Computed values

| Compound | Symmetry | System | experimental value | Method | Remark | CBM effective mass [m_0] |
|---|---|---|---|---|---|---|
| ε-silver vanadium oxide | - | +3% uniaxial strain along [001] | - | DFT-PBE | doubtful | 1.48 |
| gallium(II) selenide | - | two-dimensional (2D) nanosheet | - | PBE+D3(BJ) | - | 0.16 |
| Cu2InScO4 | P-31m | +3% uniaxial strain along [0001] | - | DFT-PBE | - | 0.59 |
| dolomite-type MgCdC2O6 | - | +3.6% shear strain between [1-100] and [0001] | - | DFT-PBE | - | 0.89 |
| YSc2Ga2N5 | Imm2 | - | - | PW91 | - | 0.33 |
| Sr2ZrTiO6 | Pmm2 | at 8 GPa | - | WC | - | 1.05 |
| ZrSSe | P3m1 | - | - | PBE+D3(BJ) | - | 0.51 |
| α-quartz SiO2 | P3221 | -1% uniaxial strain along [11-20] | SiO2 (amorphous): electron mass = 0.5 m_e (film, tunnelling effective mass, thermally grown thin oxide, Fowler-Nordheim tunnelling) | DFT-PBE | - | 0.56 |
| Li2O | Fm-3m | - | - | DFT-PBE | - | 0.53 |
| GeSc2Se2Te2 | I-4m2 | - | - | TASK | - | 0.52 |
| Sn2ZrTiO6 | Amm2 | - | - | WC | doubtful: it relaxed to a cell whose proportions differ from the given one's by over 8% | 0.29 |
| InAl3AsSb3 | Cm | - | - | SCAN | - | 0.10 |
| Ba3Zr2SnO9 | P4/mmm | at 4 GPa | - | MS2 | - | 0.45 |
| InGaAlP3 | P3m1 | - | - | DFT-PBEsol | - | 0.13 |
| AgLiTaNbO6 | R3 | - | - | DFT-PBEsol | doubtful | 1.14 |
| AlB7N8 | Fmm2 | - | - | r2SCAN+D3(BJ) | doubtful | 0.96 |
| Zn5SSe2Te2 | Imm2 | -1.6% uniaxial strain along [100] | - | DFT-r2SCAN | - | 0.14 |
| GeSiO4 | Fmmm | at 12 GPa | - | DFT (LDA) | - | 0.60 |
| PbSrHf2O6 | Pmm2 | - | - | DFT-r2SCAN | doubtful | 1.01 |
| willemite-II silicon nitride | - | +2.4% uniaxial strain along [111], other dimensions held | Si3N4 (amorphous): electron mass = 0.5 m_e (film, approximate value) | GFN1-xTB (tight binding) | - | 0.79 |
| Al6P3As2Sb | Cm | - | - | DFT-r2SCAN | doubtful | 0.33 |
| zirconium orthosilicate | F-43m | - | - | DFT-PBEsol | - | 0.67 |
| AlGaHfMoO8 | Cm | +1.2% biaxial strain in the (010) plane | - | DFT-PBEsol | doubtful | 2.13 |
| KLaZr2O6 | I-42m | - | - | DFT-PBE | doubtful | 2.43 |
| InGa3N4 | Cm | -1% biaxial strain in the (100) plane | - | DFT (LDA) | - | 0.11 |
| Na2Cd3Te4 | P-43m | - | - | DFT (LDA) | - | 0.09 |
| YInGeSiO7 | P1 | - | - | DFT-PBE | - | 0.40 |
| Al3GaSb2As2 | Cmm2 | +2.4% biaxial strain in the (001) plane | - | DFT-PBEsol | doubtful | 0.12 |
| PbSnF2Br2 | P4mm | - | - | DFT-PBEsol | - | 0.41 |
| TlCu2TaS4 | Ama2 | +2.4% biaxial strain in the (001) plane, other dimensions held | - | DFT-PBEsol | - | 0.86 |
| ScGaN2 | P3m1 | +1.8% shear strain between [11-20] and [0001] | - | DFT-PBEsol | - | 0.26 |
| Zn2GaAl3O8 | R-3m | - | - | DFT-PBE | - | 0.32 |